formula, symmetry, case, theory, remark, energy measured from that of the Cm ordering with an unlike-pair fraction of 39% [meV/atom]
ordered InSe0.5S0.5, "Cm, no. 8", "67% unlike-species pairs, Cm ordering", LDA, doubtful: it includes the strain energy of another functional's geometry, -1.313
GaAl2As3, "Cm, no. 8", -, PBE, -, 0.787